Calculated properties

Calculations on L12 Al3Sc ((001) surface orientation, in-plane transport direction orthogonal to [100], no grain boundaries, purely diffuse surface scattering) with r2SCAN + a Boltzmann size-effect model (remark: not checked against measurements; its bulk resistivity comes from a calculation that missed its lab check) yield a 295 K resistivity of a 5 nm-thick film of 18.4 micro-ohm cm, a 295 K resistivity of a 10 nm-thick film of 12.9 micro-ohm cm and a 295 K resistivity of a 20 nm-thick film of 9.65 micro-ohm cm.
Calculations on the gas-phase dissociative ionization e⁻ + CoCp(CO)(PH3) → CoCp(PH3) + CO⁺ + 2 e⁻ with PBE0-D3(BJ)//ωB97X-D3(BJ) (remark: not checked against measurements; the double hybrid and the other functionals disagree) yield a 0 K thermochemical threshold energy of 15.29 eV.
With RPBE on rescaled r2SCAN geometries, we obtain for a freestanding 1.04-nm-thick (100)-oriented thin film of RuAl (Pm-3m, #221) (7 atomic planes, Al termination on each side, ordered O adsorption on the top surface at 5.6 atoms nm⁻², [010] transport at 300 K) (remark: not checked against measurements) a conductance per unit width in the ballistic limit of 8.52 G₀/nm, a Sharvin conductance per unit cross section GSh/A of 0.624 ×10¹⁵ S/m², a (G_bal/A)/(G_bal/A)_bulk of 0.503, a conductivity relative to bulk at the same constant relaxation time of 0.444 and a fraction of the adsorbate-free film's ballistic conductance along the same lattice direction of 0.833.
With LAK on r2SCAN geometries, we obtain for a Zn atom (bonded to 4 O; 3.38 Å from the defect) at an O vacancy (charge 0; the missing O was bonded to 1 In, 1 Ga and 2 Zn; nearest metals Zn at 1.6 Å, Ga at 1.8 Å, Zn at 1.8 Å, In at 2.9 Å and Zn at 3.4 Å) in amorphous 2:1:2 indium-gallium-zinc oxide (remark: such values missed their lab check; a learned potential made the glass) a ⁶⁷Zn NMR quadrupolar coupling parameter C_Q of 37.0 MHz.
With transition-state theory on rev-vdW-DF2//r2SCAN+rVV10, we obtain for the reaction [C6H6N]* + WCl5 → Cl* + [C6H6N]WCl4 at a full inhibitor layer of aniline (bound by aniline → C6H6N* + ½ H2; 4.5 per nm²) on clean TiN(100) (10 Pa gas pressure, 1.78 nm² cell) (remark: not checked against measurements; an inhibitor lifts off the surface, over an unknown barrier; from a constrained structure, not a true saddle; in the adsorbed product the ligand only bridges to the surface; with estimated vibrations) a log10 of the rate constant of the reverse reaction in s⁻¹ at 400 °C of 11.2.
Calculations on a single W adatom on Ru(0001) under 3% of biaxial tension with DFT-PBEsol (remark: not checked against measurements) yield a surface migration energy by the hopping mechanism, easiest direction of 0.583 eV.
With HISS, we obtain for the point defect Sc_Si in Si (spin-polarized, total moment 0 μB at charge state +1 and 1 μB at charge state 0, not the lowest-energy structure but a metastable one at charge state 0) (remark: it has rearranged away from the named sites; such values missed their lab check) a Franck–Condon relaxation energy in charge state +1 after a vertical transition from charge state 0 of 0.09 eV, a dimensionless Huang–Rhys coupling constant S for the defect relaxing in charge state +1 from its charge 0 geometry of 3.5, a ħω_eff, charge state q = +1, along the +1/0 configuration coordinate of 26 meV, a Franck–Condon relaxation energy in charge state 0 after a vertical transition from charge state +1 of 0.09 eV, a dimensionless Huang–Rhys coupling constant S for the defect relaxing in charge state 0 from its charge +1 geometry of 3.6 and a ħω_eff, charge state q = 0, along the +1/0 configuration coordinate of 26 meV.
Calculations on Mg2Ru5B4 (Pbam, #55) (relaxed using the r2SCAN functional, c the shortest axis and b the longest) with DFT-PBEsol yield a Sharvin conductance per unit area through the (111) plane of 0.532 ×10¹⁵ S/m².
Calculations on the gas-phase dissociation GaF3(NHMe2) → GaF2(NHMe2) + F with PBE0-D3(BJ)//ωB97X-D3(BJ) (remark: not checked against measurements) yield a bond dissociation energy D_0 of 5.52 eV.
With DD-PBE0 on r2SCAN geometries, we obtain for amorphous La2Si2O7 with one added Cu atom (+1 charge state, average over supercells) (remark: not checked against measurements; a learned potential made the glass; a lower path may be missing) a barrier to diffuse 10 Å from its lowest-energy site of 1.56 eV.
Calculations on a single magnesium atom substituted into the rhodium lattice 3.7 Å beneath the (100) face with BEEF-vdW on rescaled rev-vdW-DF2 geometries (remark: the same calculation in rev-vdW-DF2 missed its lab check on pure metals) yield a Mg_Rh defect formation energy with chemical potentials from solid Mg and solid Rh of -0.72 eV.
With r2SCAN+rVV10, we obtain for one Xe atom in borophosphosilicate glass (Si28B6P4O75, B:P:Si = 3:2:14) (at the migration bottleneck of one glass model, inside a ring with 5 Si, 2 P and 7 O members, centred 0.87 Å from the nearest atom before gas insertion, tightest contact 2.87 Å from guest Xe to host O) (remark: not checked against measurements; the glass is a bond-switching model; bonds of the glass change; counted from a lower form of the glass) a permeation energy barrier ΔE_perm (top of the easiest pathway through the glass, with the free gas as zero) of 1.97 eV, a diffusion activation energy ED (maximum along the most favourable pathway through the glass, measured from the most stable site) of 2.14 eV and a zero-point contribution to the permeation barrier of 0.02 eV.